{"compound": "tetragonal Ir5W4Ta", "space_group": "P4/mmm", "system": "neutral Ta vacancy (VTa), supercell size: 40 atoms", "method": "PBEsol", "near-Fermi-level density of states (DOS, window half-width ≈ 0.4 eV) [states/eV per atom]": 0.592}
{"compound": "Ba3Mg4Zn4", "space_group": "I-42m", "system": "Sr substituting for Ba, 1 in 9", "method": "r²SCAN+SOC", "remark": "doubtful: it includes the strain energy of another functional's geometry", "ΔE_sub [eV]": 0.04}
{"compound": "rhombohedral Zr2Mg3", "space_group": "R-3m", "system": "Zr-site Ti (TiZr), 1 out of 14", "method": "HSE06", "near-Fermi-level density of states (DOS, window half-width ≈ 0.4 eV) [states/eV per atom]": 0.523}
{"compound": "tetragonal IrFe8 (110) surface", "space_group": "I4/mmm", "system": "12.1 Å thick layer", "method": "r2SCAN", "mean nearest-neighbor separation [angstrom]": 2.477, "geometric slab thickness excluding atomic radii [angstrom]": 10.38, "minimum nearest-neighbour distance [angstrom]": 2.436}
{"compound": "tetragonal Al3SrSi", "space_group": "I4mm", "system": "neutral Al vacancy (VAl) (4-fold site), supercell size: 45 atoms", "method": "HSE06", "near-Fermi-level density of states (DOS, window half-width ≈ 0.4 eV) [states/eV per atom]": 0.291}
{"compound": "MgMoF5", "space_group": "C2/c", "system": "Sc substituting for Mg, 1 in 4", "method": "TASK", "remark": "not the ground state", "total spin moment per cell [μB]": 11, "largest local magnetic moment (spin contribution) [μB]": 2.485}
{"compound": "hexagonal Rh6LaGe3As", "space_group": "P-6m2", "system": "Ge-site Bi (BiGe), 1 out of 9", "method": "r²SCAN+SOC", "near-Fermi-level density of states (DOS, window half-width ≈ 0.4 eV) [states/eV per atom]": 0.402}
{"compound": "W4NbS5Se5", "system": "Se-site Bi (BiSe) (site 1 of 5) in a sheet, 1 out of 10", "method": "r2SCAN", "unit-cell edge length a [angstrom]": 3.270, "unit cell dimension b [angstrom]": 28.21, "distance between the outermost atomic planes [angstrom]": 4.019, "⟨d⟩ from the doped site to its 3 NNs [angstrom]": 2.933, "relative variation of the area per atom [%]": -1.432}
{"compound": "tetragonal ZnNiPt2", "space_group": "P4/mmm", "system": "Ni-site Co (CoNi), 1 out of 8", "method": "PBEsol", "remark": "doubtful: the cells may be in different spin or electronic states, so their differences needn't come from the stated change", "ΔE_sub [eV]": 0.34}
{"compound": "cadmium thiochromite thiospinel", "method": "LDA", "calculated HOMO-LUMO gap [eV]": 0.124}
{"compound": "trigonal Cd6K3Rb3AsP5", "space_group": "P31m", "method": "HSE06", "E_f [eV atom⁻¹]": -0.40}
{"compound": "tetragonal Al5Ni2Ta (100) surface", "space_group": "I4/mmm", "system": "7.9 Å thick layer", "method": "r2SCAN", "calculated band gap Eg [eV]": 0.00}
{"compound": "IrIn2O6", "space_group": "Pnnm", "system": "neutral In vacancy, 36-atom cell", "method": "SOGGA", "near-Fermi-level density of states (DOS, window half-width ≈ 0.4 eV) [states/eV per atom]": 0.527}
{"compound": "hexagonal ordered LaNiAs0.5P0.5 (11-20) surface", "space_group": "P-6m2", "system": "4.1 Å thick layer", "method": "HSE06", "calculated smallest valence-to-conduction band gap at the same k-point [eV]": 0.973}
{"compound": "tetragonal AlCu2Y3", "space_group": "P4/mmm", "system": "neutral Al vacancy (VAl), 24-atom cell, μi = μi(pure element)", "method": "r2SCAN", "formation enthalpy [eV]": 1.66}
{"compound": "La2Mn3ZnGe4", "space_group": "P-4m2", "system": "neutral Ge vacancy (next to 1 Ge and 4 Mn), 30-atom cell", "method": "r2SCAN", "near-Fermi-level density of states (DOS, window half-width ≈ 0.4 eV) [states/eV per atom]": 0.440, "spin polarization near the Fermi level [%]": -34.28, "total spin moment per cell [μB]": 36.2, "largest local magnetic moment (spin contribution) [μB]": 4.123}